Compound; Space group; System; Method; Remark; Result
MgCd2Te3; Cc; bands: hse06, direction: fastest, kelvin: 300, field: 100, length: 50, mass: 0.16; ensemble Monte Carlo (on r²SCAN's valleys corrected by HSE06, with an input set by hand); with an input chosen by hand; "electron v_avg from x = 0 to 50 nm under an applied field of 100 kV/cm 2.52 10⁷ cm/s; MC-simulated electron mobility μn along the applied field 510 cm2/V·s"
Zn4TeSe3; I-42m; bands: hse06, direction: fastest, kelvin: 300, field: 100, length: 50; ensemble Monte Carlo (on r²SCAN's valleys corrected by HSE06); -; "electron v_avg from x = 0 to 50 nm under an applied field of 100 kV/cm 3.47 10⁷ cm/s; MC-simulated electron mobility μn along the applied field 950 cm2/V·s"
AuAlTe2; Ibam; bands: hse06, direction: fastest, kelvin: 300, field: 100, length: 50, screening: 0.00405; ensemble Monte Carlo (on r²SCAN's valleys corrected by HSE06, with an input set by hand); with an input chosen by hand; "electron v_avg from x = 0 to 50 nm under an applied field of 100 kV/cm 2.29 10⁷ cm/s; MC-simulated electron mobility μn along the applied field 2100 cm2/V·s"
Cu2ZnSnS4; I-42m; -; ensemble Monte Carlo (on r²SCAN's valleys corrected by HSE06); -; "electron v_avg from x = 0 to 50 nm under an applied field of 100 kV/cm 2.31 10⁷ cm/s; electron drift velocity at 100 kV/cm 0.90 10⁷ cm/s"
MgCdZn2Se4; I-4; -; ensemble Monte Carlo (on r²SCAN's valleys corrected by HSE06); -; "electron v_avg from x = 0 to 50 nm under an applied field of 100 kV/cm 3.01 10⁷ cm/s; electron drift velocity at 100 kV/cm 1.05 10⁷ cm/s"
Mg2ZnP2; P3m1; -; ensemble Monte Carlo (on r²SCAN's valleys corrected by HSE06); with couplings borrowed from higher states; "electron v_avg from x = 0 to 50 nm under an applied field of 100 kV/cm 1.10 10⁷ cm/s; electron drift velocity at 100 kV/cm 1.12 10⁷ cm/s"
SrAl2S4; R-3m; -; ensemble Monte Carlo (on r²SCAN's valleys corrected by HSE06); -; "electron v_avg from x = 0 to 50 nm under an applied field of 100 kV/cm 1.18 10⁷ cm/s; electron drift velocity at 100 kV/cm 1.27 10⁷ cm/s"
wurtz-stannite Cu2HgSiS4; -; -; ensemble Monte Carlo (on r²SCAN's valleys corrected by HSE06); -; "electron v_avg from x = 0 to 50 nm under an applied field of 100 kV/cm 2.04 10⁷ cm/s; electron drift velocity at 100 kV/cm 1.11 10⁷ cm/s"
CaGa2S4; R-3m; -; ensemble Monte Carlo (on r²SCAN's valleys corrected by HSE06); -; "electron v_avg from x = 0 to 50 nm under an applied field of 100 kV/cm 1.71 10⁷ cm/s; electron drift velocity at 100 kV/cm 1.79 10⁷ cm/s"
Cu2MgSiSe2S2; C2; bands: hse06, direction: fastest, kelvin: 300, field: 100, length: 50, height: 0.225; ensemble Monte Carlo (on r²SCAN's valleys corrected by HSE06, with an input set by hand); with an input chosen by hand; "electron v_avg from x = 0 to 50 nm under an applied field of 100 kV/cm 1.04 10⁷ cm/s; MC-simulated electron mobility μn along the applied field 700 cm2/V·s"